r2SCAN+U predicts that Ca7Mn3F20 (R-3m) has a theoretical minimum vertical gap between the valence and conduction bands of 4.39 eV.
r2SCAN+rVV10 predicts that orthorhombic RbK₂AuSi₄ (#59) has a frequency of the softest optical mode at the Brillouin-zone center of 30 cm-1 and a frequency of the highest optical mode at the Γ point (LO–TO splitting included) of 470 cm-1.